Compound, Space group, Case, Theory, Mean screening shift of Pb 4f7/2 [eV]
SmTlPb2, P4/mmm, element: Pb, DFT-r2SCAN, -0.05